Within WC, a 2D slab of zirconium disulfide (ZrS2) (-0.75% uniaxial strain along a shortest lattice vector) is found to have a calculated smallest direct gap of 1.525 eV.
calcite-type gallium borate (R-3c) (+1% biaxial strain in the (10-10) plane) was studied in PET-MAD-S 1.6 (machine-learned potential), where its energy relative to the unstrained cell equals 2.022 meV/atom and its mean in-plane stress, positive in tension equals 3.651 GPa.